* TiN(111) slab capped by a complete O plane in place of the next N plane, with one O–H bond per three capping O atoms, O atom (bonded to C, and to Ti of the surface) of intact adsorbed benzaldehyde, adsorbed at a surface density of 1.08 × 10¹⁴ per cm²: r²SCAN ΔSCF on r²SCAN+rVV10 geometries (remark: not checked against measurements; an idealized termination; a bond of the surface opens) core-level O 1s binding-energy shift (relative to O bonded to C in gaseous benzaldehyde, after adding the adsorbate-free surface's work function) -2.78 eV, initial-state part of the O 1s shift (relative to O bonded to C in gaseous benzaldehyde, after adding the adsorbate-free surface's work function) -0.58 eV, final-state (screening) part of the O 1s shift (relative to O bonded to C in gaseous benzaldehyde, after adding the adsorbate-free surface's work function) -2.20 eV